Simulation summary

We ran DFT (r2SCAN) on the Pt-Cu compound PtCu3 in I4/mmm, No. 139 and found that its colour CIELAB (L*) is 84, its colour CIELAB (a*) is 0.00, its colour CIELAB (b*) is 5 and its colour CIELAB (C*) is 5.

We ran r2SCAN+rVV10 shifted to the HSE06 gap on cesium bromide (CsBr2) in I4/mmm, No. 139 and found that its refractive index at long wavelengths is 2.11, its electronic permittivity is 4.45, its refractive index at 589 nm is 2.56, its birefringence at long wavelengths is 1.199, its birefringence at 589 nm is 2.104 and its onset of direct absorption at 1 per μm is 2.62 eV.

When V3Zn2C in P4132 is calculated with DFT (r2SCAN), the interband ε2 (0.5 eV) is 44, the interband ε2 (0.75 eV) is 35, the interband ε2 (1 eV) is 37, the interband ε2 (1.25 eV) is 34, the interband ε2 (1.5 eV) is 33 and the interband ε2 (2 eV) is 21.

When strontium cobalt iridium oxide (Sr2CoIrO6) in P-1, No. 2 is calculated with hybrid DFT (HSE06), the computed band gap is 1.32 eV.

When gadolinium protactinium oxide (GdPaO4) in R-3m, No. 166 is calculated with DFT (r2SCAN), the mean Bader basin volume (Gd) is 14.0 Å³, the mean Bader basin volume (Pa) is 14.8 Å³ and the mean Bader basin volume (O) is 12.7 Å³.

When cesium rubidium indium iodide (Cs2Rb3InI6) in C2/m, No. 12 is calculated with r2SCAN+rVV10, the mean Bader basin volume (Cs) is 41.2 Å³, the mean Bader basin volume (Rb) is 31.0 Å³, the mean Bader basin volume (In) is 35.8 Å³ and the mean Bader basin volume (I) is 62.1 Å³.

When Cs2MgHF3 in Immm is calculated with DFT (r2SCAN), the hole mass (along b) is 1.6 m_e, the hole mass (along a) is 2.3 m_e and the hole mass (along c) is 34 m_e.

We ran DFT (r2SCAN) on the Zr-Fe-Rh compound Zr2FeRh in P4/mmm, No. 123 and found that its field gradient Vzz (Rh) is -3.15 ×10²¹ V/m² and its field gradient's asymmetry (Rh) is 0.00.

We ran r2SCAN+rVV10 on C6H10S in C2/c, No. 15 and found that its electron density of states mass is 1.3 m_e, its effective density of conduction states at 300 K is 3.7e+19 per cm³, its distance to the next conduction band is 0.34 eV, its hole mass is 9.0 m_e, its hole density of states mass is 11 m_e and its effective density of valence states at 300 K is 9.6e+20 per cm³.

We ran r2SCAN+rVV10 on C5H12BaCl2O11P2 in C2/m and found that its electrons per atom (filled shells, Ba 5p) is 6.0, its band centre from the valence band top (filled shells, Ba 5p) is -9.49 eV, its electrons per atom (filled shells, H 1s) is 0.5, its band centre from the valence band top (filled shells, H 1s) is -5.08 eV, its electrons per atom (filled shells, C 2p) is 2.6 and its band centre from the valence band top (filled shells, C 2p) is -4.84 eV.

When cobalt fluoride (Co2F5) in Cc, No. 9 is calculated with r2SCAN+U shifted to the HSE06 gap, the computed onset above band gap is 0.02 eV, the onset of direct absorption at 10 per μm is 2.31 eV, the direct absorption at 589 nm is 5.0 per μm and the efficiency of an ideal solar cell 0.5 μm thick by direct absorption is 14.5 %.

When the Ni-Ru-Ga compound NiRu5Ga6 in Immm, No. 71 is calculated with DFT (r2SCAN), the mean Bader charge (Ni) is -0.18 e, the mean Bader charge (Ru) is -0.62 e and the mean Bader charge (Ga) is 0.54 e.

When cesium potassium yttrium fluoride (Cs3K2YF9) in P-3m1, No. 164 is calculated with DFT (r2SCAN), the mean Bader charge (Cs) is 0.93 e, the mean Bader charge (K) is 0.88 e, the mean Bader charge (Y) is 2.36 e and the mean Bader charge (F) is -0.77 e.

When the La-Ag-Zn compound La2AgZn6 in Fm-3m, No. 225 is calculated with DFT (r2SCAN), the electrons per atom (filled shells, La 5d) is 3.1, the band centre from the Fermi level (filled shells, La 5d) is -1.57 eV, the electrons per atom (filled shells, La 4f) is 0.1, the band centre from the Fermi level (filled shells, La 4f) is -1.36 eV, the electrons per atom (filled shells, Ag 4d) is 9.8 and the band centre from the Fermi level (filled shells, Ag 4d) is -5.00 eV.

When MnSn2TeO8 in Cmmm is calculated with r2SCAN+U, the field gradient Vzz (Mn) is 5.69 ×10²¹ V/m², the field gradient's asymmetry (Mn) is 0.71, the quadrupole coupling size (Mn) is 45.4 MHz, the highest NQR line (Mn) is 12.6 MHz, the field gradient Vzz (Sn) is -6.71 ×10²¹ V/m² and the field gradient's asymmetry (Sn) is 0.01.

We ran r2SCAN+rVV10 on Mg2CdCl6 in C2/m and found that its volume is 23.1 Å³ per atom.

We ran DFT (r2SCAN) on Ir2MgPtY3Zn2 in Amm2, No. 38 and found that its states at the Fermi level is 0.59 per eV per atom.

When the V-Ni-Pt compound V2Ni3Pt4 in C2/m, No. 12 is calculated with DFT (r2SCAN), the mean Bader basin volume (V) is 8.9 Å³, the mean Bader basin volume (Ni) is 10.8 Å³ and the mean Bader basin volume (Pt) is 16.9 Å³.

When Sr2CaAg4Zn3 in P-4m2 is calculated with DFT (r2SCAN), the nearest neighbours (Ag–Zn) is 2.61 Å, the nearest neighbours (Ca–Ag) is 2.96 Å and the nearest neighbours (Sr–Zn) is 3.39 Å.

We ran DFT (r2SCAN) on sodium molybdenum selenide (NaMo3Se3) in P63/m, No. 176 and found that its interband ε2 (0.5 eV) is 0.00, its interband ε2 (0.75 eV) is 0.00, its interband ε2 (1 eV) is 0.01, its interband ε2 (1.25 eV) is 0.10, its interband ε2 (1.5 eV) is 4.3 and its interband ε2 (2 eV) is 4.3.

When zirconium titanium iridium arsenide (ZrTiIr2As2) in Pm, No. 6 is calculated with r2SCAN shifted to the HSE06 gap, the refractive index at 589 nm (along c) is 4.62, the refractive index at 589 nm (along b) is 4.63 and the refractive index at 589 nm (perpendicular to the bc plane) is 4.66.

We ran DFT (r2SCAN) on zinc platinum rhodium oxide (ZnPt2RhO6) in Cmmm, No. 65 and found that its states at Fermi level with spin-orbit coupling is 0.34 per eV per atom and its cohesive energy with spin-orbit coupling is 4.28 eV/atom.

When lanthanum palladium platinum boride (LaPdPt3B) in P6/mmm, No. 191 is calculated with DFT (r2SCAN), the nearest neighbours (Pt–B) is 2.20 Å, the nearest neighbours (Pd–Pt) is 2.80 Å, the nearest neighbours (La–Pt) is 3.14 Å and the nearest neighbours (La–Pd) is 3.17 Å.

When yttrium bismuth arsenide (Y5Bi4As) in I4/mmm, No. 139 is calculated with r2SCAN+rVV10, the states at Fermi level with spin-orbit coupling is 0.15 per eV per atom.